DFT results

hybrid DFT (HSE06) gives B31 NiSi ([100] axis strained uniaxially by -2%) a lowest optical phonon frequency at Γ (imaginary shown as negative) of 156.7 cm-1. DFT (r2SCAN) predicts that Cd3SbCl3 (Pm) has a hole effective mass (harmonic mean over directions) of 0.269 mₑ and a Γ-point frequency of the computational cell's topmost phonon branch of 240.9 cm-1.